Calculated properties

Formula; Symmetry; Case; Functional; Remark; Result
hexagonal nickelous chloride; P6_3mc, no. 186; sheet, 1-layer slab; r2SCAN+rVV10+SOC; doubtful; electron effective mass m* 1.40 m_e
rhombohedral NbTa5; R-3m, no. 166; -; MACE-MPA-0 (machine-learned potential); -; formation enthalpy 0.2 eV/atom
monoclinic Ga2Al2InBP6; Cm, no. 8; -; r2SCAN; -; "mh* (harmonic average over directions) 0.284 m_e; enthalpy of mixing ΔH_mix from the Cm end members InGa4BP6 and InAl4BP6 -0.124 meV atom⁻¹"
monoclinic Sn3Pb5SSe7; Pm, no. 6; neutral tin self-interstitial, 32-atom supercell, referenced to the pure elements; r2SCAN+SOC; doubtful: it includes the strain energy of another functional's geometry; formation enthalpy 2.1 eV
hexagonal Pb2KC2O6F; P6_3/mmc, no. 194; sheet, 1-layer slab; r2SCAN+D3(BJ); -; CBM depth below vacuum 1.7 eV
trigonal InFe2Ba3O9; P-3m1, no. 164; gallium substitutional on iron, substituted fraction x = 1/4; HISS; -; "average DOS within approximately ±0.4 eV of the Fermi level 0.168 states/eV per atom; DOS spin polarization near EF 23.46 %; net magnetic moment of the simulation cell (spin only) 9 μB; largest atomic spin magnetic moment 3.273 μB"
PuRh3; Pm-3m; (111) surface, 6.8 Å film; SCAN+rVV10; -; work function φ 4.0 eV
trigonal Zn7MgS5Se3; P3m1, no. 156; tellurium substitutional on sulfur (site 5 of 5), substituted fraction x = 1/15; SevenNet-l3i5 (machine-learned potential); -; substitution energy 1.0 eV